Simulation summary

r2SCAN predicts that AlN:Pb (P63mc, [Pb] = 1.3×10²¹ cm⁻³, 2.78% of Al sites) (neutral dopants in a periodic supercell, undoped r2SCAN lattice parameters, without SOC) (remark: not checked against measurements; one dopant per cell can't show mixed charge states) has a number of free carriers per dopant in the host's bands of 0.00. r2SCAN predicts that F-doped Zn2SnO4 (P4122), 3.12% F_O, 1.5×10²¹ cm⁻³ (periodic array of neutral dopants, site beside 3 Zn and 1 Sn, at the undoped r2SCAN lattice, site symmetry 1) (remark: not checked against measurements; another form is close in energy, and other methods may prefer it) has a mean nearest-neighbor distance of F of 2.225 Å, a shortest nearest-neighbor distance of F of 2.121 Å, a longest nearest-neighbor distance of F of 2.364 Å, a displacement of F from the lattice site of 0.13 Å, a mean nearest-neighbor distance of the replaced atom in the undoped host of 2.042 Å and a mean linear lattice strain if the cell were freed of 0.382 %. r2SCAN+rVV10 predicts that a surface Ti atom (bonded to 5 O, and to N of the adsorbate; 1.6 Å below the adsorbate-free surface's top heavy atom; one of 2 alike) beside intact adsorbed N2H4 on (001)-oriented anatase TiO2 after surface hydroxylation (4.7 × 10¹⁴ terminal OH groups/cm²) (coverage 0.78 per nm²) (remark: the real surface's full reconstruction is left out) has a shortest bond length Ti-O of 1.83 Å, a longest bond length Ti-O of 1.97 Å and a bond length Ti-N (to the adsorbate) of 2.39 Å. r2SCAN gives C substituting for O, with H added, near the a-Al2O3/a-InGaZnO4 interface (3.5 Å into the amorphous InGaZnO4 from interface 2) (remark: one site in one model; a metastable level in HSE06; the glass itself may hold the carrier; includes a wider rearrangement of the stack; an unsure charge correction; the same calculation in HSE06 missed its lab check) a transition level above valence band of amorphous InGaZnO4 (+4/+3) of 0.56 eV and a transition level above valence band of amorphous InGaZnO4 (+2/+1) of 1.42 eV. r2SCAN molecular dynamics predicts that one impact of a neutral 25 eV Kr atom on amorphous SiO2 surface with a free OH density of 1.4 nm⁻² (incident along the normal, on a line that passes 0.34 Å from O 0.6 Å below the top and 1.46 Å from Si 1.2 Å below the top, slab at 0 K) (remark: not checked against measurements; a longer run might end differently; one trajectory, not a mean; a learned potential made the glass) has a relaxed depth of the Kr that stays (below the host's highest atom, negative above it) of 0.6 Å, a distance from the Kr that stays to the nearest H atom (after relaxing) of 3.11 Å, a number of the slab's bonds left broken (between the atoms that remain, after relaxing) of 0.00 and a number of new bonds in the slab (between the atoms that remain, after relaxing) of 0.00. PBEsol on HSE06 geometries gives a complex of the H interstitial and Y incorporated on the Hf sublattice (H_i–Y_Hf) in hafnon (hafnium silicate) (charge +1, spin 1/2, about C1 symmetry, nucleus: O with 1 Si at 1.60 Å and 2 Hf at 2.12 to 2.26 Å, 2.63 Å from the atom with the most spin) an isotropic ¹⁷O hyperfine coupling a of -1.24 MHz, an axial ¹⁷O hyperfine coupling b (A∥ = a + 2b) of -8.62 MHz and a net spin on the atom (in its Voronoi cell) of 0.053 electrons. optB88-vdW on rev-vdW-DF2 geometries predicts that an ordered monolayer of the alcohol C18H38O (R-OH → RO* + ½ H2, R = octadecyl) on bare TiN(100) (3.74 molecules per nm², 1 per cell) (remark: not checked against measurements; noisy by about 0.05 eV) has a work function of the uncoated surface of 3.21 eV. LAK ΔSCF on r2SCAN geometries gives an O atom (neighbours In at 2.01 Å (which has 5 O), In at 2.05 Å (6 O), In at 2.24 Å (5 O); 3.49 Å from the defect) at an O vacancy holding one H (charge -1; as H on metal; the missing O was bonded to 3 In; nearest metals In at 2.0 Å, In at 2.1 Å, In at 2.3 Å, In at 3.1 Å and In at 3.3 Å) in In-Ga-Zn oxide (amorphous, 4:1:1 metal atomic ratio) (remark: not checked against measurements; a learned potential made the glass; metals trap two of the electrons, and in HSE06 such forms are almost never as stable as charge +1; includes a lasting rearrangement of the glass; without the cell's charged background, about 0.2 eV higher per unit of positive charge) a core-level O 1s binding-energy shift (relative to its element's mean in the defect-free film) of -0.95 eV. r2SCAN+rVV10 gives a Co atom (bonded to 7 C, and to Ir of the surface) of intact adsorbed CoCp(CO)2 on Ir(111), with a quarter layer of O in fcc hollows (2×2) (coverage 0.98 per nm²) (remark: at best metastable, as a reacted form is lower; a bond of the surface opens) a shortest bond length Co-C of 1.89 Å, a longest bond length Co-C of 2.19 Å, a bond length Co-Ir (to the surface) of 2.71 Å and a height above the adsorbate-free surface's top heavy atom of 1.0 Å. rev-vdW-DF2 predicts that atomic Si adsorbed on Si-terminated C54-TiSi2(111) precovered with 8.8 Si per nm² (1.82 nm² cell) (remark: the search may have missed a lower arrangement of the layer) has a net Bader charge on the adsorbate of 0.02 e, a work function change on adsorption of -0.04 eV and a highest harmonic wavenumber of the adsorbate of 254 cm-1. harmonic transition-state theory on optB88-vdW//rev-vdW-DF2 gives the CH3CH2I* → C2H5* + I* step on the (0001) facet of Ru precovered with 1.3 hfac per nm² (1.59 nm² cell, hfac: hexafluoroacetylacetonate) (remark: the same calculation in rev-vdW-DF2 missed its lab check on clean surfaces' barriers; any barrier to entering the layer is left out; further bonds break past the saddle) a log10 of the reaction probability per collision from the gas (300 °C, if the layer doesn't block it) of 0.0. rev-vdW-DF2 predicts that an ordered monolayer of the amine C18H39N (R-NH2 → RNH2*, R = octadecyl) on adsorbate-free Pt(111) surface (5 molecules per nm², 1 per cell) (remark: not checked against measurements) has a reaction energy per molecule (from the uncoated surface and the gas, negative if favourable) of -2.31 eV, a reaction energy per area (from the uncoated surface and the gas, negative if favourable) of -11.5 eV/nm² and a work function of the uncoated surface of 5.99 eV. r2SCAN predicts that Pd on Ta's site in amorphous Ru37Ta37N26 (mean over sites) (remark: a learned potential made the glass) has a Bader charge of Pd of -0.23 e, a Bader volume of Pd of 17.0 Å³, a magnetic moment of Pd of 0 μB and a distance from Pd to its nearest atom of 2.26 Å. r2SCAN molecular dynamics gives the recoil ejection of Si from the surface of bare 4H-SiC(11-20) (kick along the outward normal to the Si atom, which has 3 Si-C bonds to the surface and lies 0.23 Å below the highest atom, 1.07 nm² cell at 0 K, one trajectory after a recoil of 14.0 eV) a gain in potential energy (at 5.59 fs) of 1.40 eV, a gain in potential energy (at 11.55 fs) of 3.09 eV, a gain in potential energy (at 16.89 fs) of 4.12 eV, a gain in potential energy (at 23.88 fs) of 6.06 eV, a gain in potential energy (at 32.11 fs) of 8.27 eV and a gain in potential energy (at 42.21 fs) of 10.05 eV. HISS gives interstitial O near the interfaces of HfO2 on an interfacial SiO2 layer on Si(110) (3.5 Å into the amorphous HfO2 from interface 3, the second interface of SiO2 with HfO2, bonded to 1 Hf + 1 Si at charge 0, bonded to 2 Hf + 1 Si at charge -2, Fermi level at the VBM of Si, against O2 molecules) (remark: one site in one model; its depth differs with its charge; not checked against measurements) a formation energy (charge -2) of 0.87 eV. r2SCAN+rVV10 gives a shorted capacitor of tetragonal (P4mm) BaTiO3 (001) on SrO-ended SrRuO3(001) and under TiN(001) (17 cation planes thick, ending in TiO2, cubic perovskite SrRuO3 and rock-salt TiN strained to fit the film, abrupt single-domain model, polarized away from the top interface, planes counted from the interface that the polarization points away from) (remark: not checked against measurements; the top electrode is strained by up to 6.1%) an out-of-plane polar cation-anion offset in cation plane 7 of 0.14 Å, an out-of-plane polar cation-anion offset in cation plane 8 of 0.13 Å, an out-of-plane polar cation-anion offset in cation plane 9 of 0.14 Å, an out-of-plane polar cation-anion offset in cation plane 10 of 0.13 Å, an out-of-plane polar cation-anion offset in cation plane 11 of 0.14 Å and an out-of-plane polar cation-anion offset in cation plane 12 of 0.13 Å. rev-vdW-DF2 predicts that cleavage of TiBr4* into TiBr3* + Br* on an Al3Ti(110) slab terminated by Al and pre-covered by 7.1 CH3 per nm² (1.4 nm² cell) (remark: the layer has a lower arrangement that the search missed; the search may have missed a lower arrangement of the layer; the layer is metastable; getting through the layer probably has a higher barrier) has a Ti-Br distance in the transition state (breaking bond) of 3.42 Å, a magnitude of the transition state's imaginary frequency (rigid slab) of 23 cm-1, a net Bader charge on the adsorbate in the transition state of -0.98 e and a zero-point correction to the forward barrier of -0.01 eV. r2SCAN+rVV10 gives the reaction H2 → H* + H* (dissociative adsorption) on bare wurtzite ZnO(10-10) (1.34 nm² cell) (remark: not checked against measurements) an adsorption energy before reaction (negative if bound) of -0.22 eV and a reaction energy (from the separated reactants to the product, at the best site found) of -0.65 eV. r2SCAN+rVV10 predicts that a single Sn adatom on monolayer WSe2 has a distance to the nearest Se atom (at its lowest site) of 2.69 Å, a height above the clean surface's outermost atom (at its lowest site) of 2.65 Å, a Bader charge (at its lowest site) of 0.18 e and a magnitude of its Hirshfeld spin moment (at its lowest site) of 1.46 μB. HSE06 (partly with r2SCAN force constants) + T-matrix and Boltzmann transport gives V_O in rhombohedral indium gallium zinc oxide [R3m, no. 160] (ordered model, (3 Ga + 1 Zn)-coordinated O site, neutral, 1e20 defects/cm³) (remark: the same calculation in r2SCAN missed its lab check; the real, disordered material conducts heat much less well; a lower structure may have been missed; this charge state may not be the stable one) a mean phonon-defect scattering rate (0.5 THz) of 0.011 ns⁻¹, a mean phonon-defect scattering rate (1 THz) of 0.19 ns⁻¹, a mean phonon-defect scattering rate (1.5 THz) of 1.1 ns⁻¹ and a mean phonon-defect scattering rate (2 THz) of 5.0 ns⁻¹. HSE06 gives fluorine interstitial defect in a-In-Ga-O, In/Ga = 1/1 (at a site where it rests at charge -1 as a fluoride ion, with F bonded to Ga at 2.00 Å, Ga at 2.13 Å, In at 2.31 Å, Fermi level at the conduction band minimum, against ½F2) (remark: a learned potential made the glass; not checked against measurements; one site in one model; includes a lasting rearrangement of the glass) a formation energy (charge -1) of -3.08 eV. r2SCAN+rVV10 predicts that antipolar orthorhombic (Pbca) HfO2 with La on 6.25% of the cation sites and Nb on 6.25% of the cation sites (clamped to the polar phase's (001) plane at +2% biaxial strain, in its own lowest orientation, one quasi-random Hf28La2Nb2O64 cell) has an effective coordination number of O of 3.3 and a mean bond length of O of 2.146 Å. r2SCAN predicts that Ru incorporated on the Al sublattice (RuAl) in cubic Al8SbAs7 [F-43m, no. 216] (an ordered alloy, on the 16e site with 3 As + 1 Sb neighbours at a mean 2.49 Å) (remark: the spin is unsure) has a unpaired electrons (charge +1) of 0.0, a unpaired electrons (charge 0) of 1 and a local moment on the Ru atom (charge 0, in its PAW sphere) of 0.59 μB. DD-r2SCAN gives Hg incorporated on the Al sublattice (HgAl) in alpha-alumina [R-3c, no. 167] (net spin 1 μB at charge +2 and 2 μB at charge +1) (remark: such values missed their lab check) a relaxation energy (charge +2, from the geometry of charge +1) of 0.96 eV, a Huang Rhys factor (charge +2, from the geometry of charge +1) of 16, an effective phonon energy (charge +2, along the +2/+1 configuration coordinate) of 47 meV, a relaxation energy (charge +1, from the geometry of charge +2) of 1.29 eV, a Huang Rhys factor (charge +1, from the geometry of charge +2) of 22 and an effective phonon energy (charge +1, along the +2/+1 configuration coordinate) of 49 meV. r2SCAN with half a core hole gives an O atom (of a hydroxyl; neighbours In at 2.12 Å (which has 5 O), In at 2.25 Å (6 O), In at 2.44 Å (6 O); H at 1.042 Å; 1.04 Å from the defect) at interstitial H (charge +1; as a hydroxyl; nearest metals In at 2.6 Å, In at 2.6 Å, In at 2.7 Å, In at 2.7 Å and In at 2.8 Å) in amorphous In-Ga-Zn oxide (In:Ga:Zn = 5:1:3) (1 eV broadening, energy scale calibrated to ZnO's measured peak) (remark: not checked against measurements; a learned potential made the glass) a peak cross-section of the O K-edge absorption (1st of 3 peaks) of 0.87 Mb, a peak cross-section of the O K-edge absorption (2nd of 3 peaks) of 0.72 Mb and a peak cross-section of the O K-edge absorption (3rd of 3 peaks) of 1.56 Mb. r2SCAN on r2SCAN+rVV10 geometries gives a surface O atom (bonded to 3 In, and to Al of the adsorbate; 0.4 Å below the adsorbate-free surface's top heavy atom) beside the adsorbed product of the step O-H* + AlCl3 → O-AlCl2* + HCl on hydroxylated bixbyite In2O3(111), with 3.4 bridging OH per nm² (coverage 0.56 per nm²) (remark: the product may have lower forms) a Bader charge of O (ground state) of -1.45 e and a Bader charge of O (with the core hole, counting its charge) of -0.88 e. HSE06 gives a complex of Sn incorporated on the Ga sublattice and antisite As on the Ga sublattice (SnGa–AsGa) in cubic gallium arsenide (charge 0, spin 1/2, about Cs symmetry, nucleus: As with 2 Ga at 2.45 Å and 1 Sn at 2.57 Å, 3.24 Å from the atom with the most spin) (remark: the isotropic part lacks core polarization; in a test radical the isotropic part was over 25% off the all-electron value) an isotropic ⁷⁵As hyperfine coupling a of 98.8 MHz and an axial ⁷⁵As hyperfine coupling b (A∥ = a + 2b) of 2.99 MHz. r2SCAN with semicore states predicts that a Ga atom (bonded to 4 O at 1.81 to 1.91 Å) (the lower in coupling of 2 such) in a-InGaO (In:Ga = 1:2) (defect-free, quenched sample 4) (remark: such values missed their lab check; a learned potential made the glass) has a quadrupole coupling C_Q of ⁷¹Ga of -20.1 MHz. r2SCAN on HSE06 geometries predicts that a complex of P incorporated on the Si sublattice and Ge incorporated on the Si sublattice (PSi–GeSi) in beta-silicon nitride [P63/m, no. 176] (charge 0, spin 1/2, about C1 symmetry, nucleus: N with 2 Si at 1.66 to 1.69 Å and 1 Ge at 1.88 Å, 1.88 Å from the atom with the most spin) (remark: this charge is never the stable one) has a quadrupole coupling eQVzz/h of ¹⁴N of -1.98 MHz and a net spin on the atom (in its Voronoi cell) of 0.150 electrons. DD-PBE0 predicts that hydrogen interstitial defect in a-In-Sc-O, In/Sc = 5/1 (mean over sites) (remark: a learned potential made the glass; not checked against measurements) has a lowest single-hop barrier (charge +1, the proton moves to another O) of 0.64 eV. LAK on r2SCAN geometries predicts that an O atom (bonded to 3 In and 1 Ga at 1.98 to 2.32 Å) in amorphous In-Ga oxide (In:Ga = 2:1) (defect-free, quenched sample 8) (remark: such values missed their lab check; a learned potential made the glass) has a quadrupole coupling C_Q of ¹⁷O of 2.87 MHz. r2SCAN predicts that N on Ge's site next to interstitial F in diamond-cubic Ge [Fd-3m] (at the measured lattice, charge 0, C1 but nearly Cs symmetry, local vibrational mode: the 2nd highest of 4) (remark: the structure may be metastable in r2SCAN) has a harmonic wavenumber of 579 cm-1, a harmonic wavenumber (64-site cell, one k-point) of 574 cm-1 and a harmonic wavenumber (¹⁵N in place of ¹⁴N at the defect's N) of 561 cm-1.